Within PET-OMat-S (machine-learned potential), MgCu2Zn6 [C2/m] is found to have an E_form of -0.04 eV atom⁻¹. ZnHg2Cd2Te5 [I-4m2, no. 119] was studied in r²SCAN+D3(BJ)-ATM (remark: doubtful: it includes the strain energy of another functional's geometry), where its E_form equals -0.38 eV atom⁻¹.